First-principles data

gaseous Co(SiH2Cl)Cl; PBE0-D3(BJ)//ωB97X-D3(BJ); energy of the doublet relative to the quartet 30.3 kJ/mol
gaseous Ni(CH3C(O)CHC(CH2)O)(acac), acac: acetylacetonate; PBE0-D3(BJ)//ωB97X-D3(BJ) (remark: a ground state's spin is unsure); energy of the doublet relative to the quartet 6.7 kJ/mol
gaseous Co(SiH2Cl)(tmeda)Cl, tmeda: tetramethylethylenediamine; ωB97M-V//ωB97X-D3(BJ); energy of the doublet relative to the quartet 39.5 kJ/mol
gaseous IrF5I; PW6B95-D3(BJ)//ωB97X-D3(BJ) (remark: the doublet is spin-contaminated, so the true gap may be twice this; strong spin-orbit coupling is left out); energy of the doublet relative to the quartet 22.5 kJ/mol
gaseous Co(hfac)2, hfac: hexafluoroacetylacetonato; PBE0-D3(BJ); energy of the doublet relative to the quartet 51.2 kJ/mol
gaseous RhCl2; PBE0-D3(BJ)//ωB97X-D3(BJ) (remark: the doublet is spin-contaminated, so the true gap may be twice this); energy of the doublet relative to the quartet 37.6 kJ/mol
gaseous RhHF5; PW6B95-D3(BJ)//ωB97X-D3(BJ) (remark: the doublet is spin-contaminated, so the true gap may be twice this; a species has a lower, rearranged form); energy of the doublet relative to the quartet 49.9 kJ/mol
gaseous ReI4; ωB97M(2)//PBE0-D3(BJ) (remark: a ground state's spin is unsure); energy of the doublet relative to the quartet 2.8 kJ/mol
gaseous Co(Me-amd)2, Me-amd: N,N'-dimethylacetamidinato; ωB97M-V//PBE0-D3(BJ) (remark: a ground state's spin is unsure); energy of the doublet relative to the quartet 27.8 kJ/mol
gaseous Co(NH2NH)(tmeda)Cl, tmeda: tetramethylethylenediamine; ωB97M-V//ωB97X-D3(BJ); energy of the doublet relative to the quartet 32.6 kJ/mol
gaseous Co(acac)2, acac: acetylacetonate; ωB97M-V//PBE0-D3(BJ); energy of the doublet relative to the quartet 42.2 kJ/mol